Calculated properties

a mean-field microkinetic model on optB88-vdW//rev-vdW-DF2 (worse than guessing on published processes) predicts that the AB-type thermal ALD process for Ir on Ir(211) (A = Ir(C2H4)2Cp, B = O₃) (doses: 10 Pa for 2 s then 100 Pa for 10 s, with 5 s purges) (remark: this model missed its lab check; every site acts as a step edge in the model; the precursor already loosens a ligand as it lands; the model has no sink for the precursor's carbon, so any that stays limits growth; crowding rests on a rough rule; saturation is unsure, as dense layers rebuild the surface; self-limited growth; the outcome rests on a by-product's vapour pressure, which is very unsure) has a net Ir GPC at 400 °C of 6.2 atoms/nm².